compound; space group; method; result
α-K3NiO2; -; r²SCAN; formation energy -1.17 eV per atom
La2MgSn; P4/mmm; r²SCAN; "width of hyperbolic range 0.00 eV; mean interband ε2 from 800 to 2500 nm 33"
Ni2IrCu2Zn2; C2/m; r²SCAN; "elastic constant (C11) 296 GPa; elastic constant (C12) 160 GPa; elastic constant (C13) 113 GPa; elastic constant (C22) 240 GPa; elastic constant (C23) 153 GPa; elastic constant (C33) 277 GPa"
C17H19NO2S; Cc; r²SCAN+rVV10 shifted to the HSE06 gap; "refractive index at 589 nm (at 30° from a) 1.73; refractive index at 589 nm (along b) 1.74; refractive index at 589 nm (at 55° from c) 2.12"
Li3CuNb4O12; P1; r²SCAN shifted to the HSE06 gap; "calculated onset above band gap 0.03 eV; onset of direct absorption at 10 per μm 2.83 eV; direct absorption at 589 nm 0.00 per μm; efficiency of an ideal solar cell 0.5 μm thick by direct absorption 9.9 %"
MnPd12Ag3; P4/mmm; r²SCAN; "mean Bader charge (Mn) 0.99 e; mean Bader charge (Pd) -0.12 e; mean Bader charge (Ag) 0.16 e"
Ca2ZnBiN; P4/mmm; r²SCAN; "plasma frequency 2.26 eV; rms Fermi velocity 6.04 ×10⁵ m/s; resistivity times mean free path 63.1 ×10⁻¹⁶ Ω m²; lowest plasma frequency 1.64 eV; highest plasma frequency 3.14 eV; resistivity times mean free path along best axis 33.9 ×10⁻¹⁶ Ω m²"
Ca5PdIn4; P4/mmm; r²SCAN; "nearest neighbours (Ca–Pd) 3.12 Å; nearest neighbours (Ca–In) 3.30 Å"
LaSc2In2; P4/mbm; r²SCAN; "interband ε2 (3 eV) 12; interband ε2 (5 eV) 10"
K3Hg2SbO6; C2/m; r²SCAN; "field gradient Vzz (Sb) -22.5 ×10²¹ V/m²; field gradient's asymmetry (Sb) 0.03; quadrupole coupling size (Sb) 295 MHz; highest NQR line (Sb) 88.6 MHz"
K2UTiN4; P2/m; r²SCAN; volume 14.9 Å³ per atom
Ni3Te4; C2/m; r²SCAN; nearest neighbours (Ni–Te) 2.58 Å